Crystal  Case  Method  Remark  Result
(-111) face of monoclinic-phase HfO2 hydroxylated to 2.3 terminal and 2.3 bridging OH nm⁻² with 2.3 coadsorbed H2O nm⁻²  Si atom (in C4H13N2Si; bonded to H and 2 N, and to O of the surface) of the adsorbed product of the step O-H* + SiH(NMe2)3 → O-SiH(NMe2)2* + HNMe2, adsorption density 0.76 nm⁻²  r2SCAN+rVV10  the product may have lower forms  r(Si-H) 1.48 Å; smallest bond length d(Si–N) 1.71 Å; largest bond length d(Si–N) 1.80 Å; Si–O(surf) bond length 1.61 Å; z − z(top heavy atom of the adsorbate-free surface) 0.8 Å
bare α-Al2O3(0001)  Si atom (bonded to 2 H, and to O and Al of the surface) of intact adsorbed SiH2, coverage 0.73 per nm²  r2SCAN+rVV10  at best metastable, as a reacted form is lower  r(Si-H) 1.49 Å; Si–O(surf) bond length 1.81 Å; Si–Al(surf) bond length 2.32 Å; z − z(top heavy atom of the adsorbate-free surface) 1.8 Å